Computed values

Task: estimate the DFT-PBE result for CsCl-type IrGa (space group Pm-3m).
Answer: bulk modulus 219 GPa

Task: estimate the DFT-PBE result for rhombohedral lanthanum metaborate (space group R3) (NM calculation).
Answer: bulk modulus 155 GPa

Task: estimate the DFT-r2SCAN result for monoclinic BeB<sub>2</sub>O<sub>4</sub> (space group Pc).
Answer: bulk modulus 210 GPa

Q: What does DFT-PBE give for hexagonal TaHfN<sub>2</sub> (space group P6<sub>3</sub>/mmc)?
A: The bulk modulus is 296 GPa.

Q: What does DFT-r2SCAN give for tetragonal MgGd<sub>3</sub> (space group I4/mmm)?
A: The bulk modulus is 36 GPa.

Task: estimate the DFT-r2SCAN result for TiReSi (space group P-62m).
Answer: bulk modulus 238 GPa

Task: estimate the DFT-r2SCAN result for ScNi4Au (space group F-43m).
Answer: bulk modulus 178 GPa

Task: estimate the DFT-r2SCAN result for hexagonal Pd<sub>3</sub>Ni<sub>3</sub>SiAs<sub>2</sub> (space group P-62m).
Answer: bulk modulus 172 GPa